Computed values

| compound | case | theory | remark | result |
|---|---|---|---|---|
| polar orthorhombic (Pca21) ZrO2 with Sr on 3.12% of the cation sites and compensating vacancies on 1.56% of the O sites | (111) film at +2% biaxial strain, one quasi-random Zr31SrO63 cell | r²SCAN | not checked against measurements | theoretical E_gap (counting any defect levels) 4.01 eV |
| amorphous In-Ga-Zn-O (In:Ga:Zn = 4:1:1) | In atom (bonded to 5 O; 3.06 Å from the defect) at an O vacancy holding two H (charge +2; as one H on metal and a hydroxyl; the missing O was bonded to 3 In and 1 Ga; nearest metals In at 2.2 Å, In at 2.2 Å, In at 2.3 Å, Ga at 2.4 Å and In at 3.1 Å) | r²SCAN | such values missed their lab check, which had only other elements; a learned potential made the glass | QCC C_Q for In-115 156 MHz; electric-field-gradient (EFG) asymmetry η 0.46 |
| HfO2/nitrided SiO2 on Si(001) | O atom (bonded to 2 Hf at 1.94 to 1.97 Å with an angle of 148°; 1.5 Å into the amorphous HfO2 from the SiO2/HfO2 interface nearest the channel's upper face) in a stack | r2SCAN ΔSCF on HSE06 geometries | atoms' shifts narrowly missed their lab check; one small model of the interface; includes this model's interface dipole | O 1s CLS (ref. mean BE inside a-SiO2 on the upper channel surface) -2.00 eV |
| single Ca adatom on a free-standing pristine 1T-PtS2 monolayer | at the lowest-energy site | r2SCAN+rVV10 | - | absolute out-of-plane displacement from the sheet mid-plane 2.71 angstrom; q_Bader(Ca) 1.50 e; Hirshfeld moment on Ca 0.00 μB; total spin magnetic moment 0 μB; shortest Ca-S distance 2.61 angstrom; shortest Ca-Pt distance 2.82 angstrom |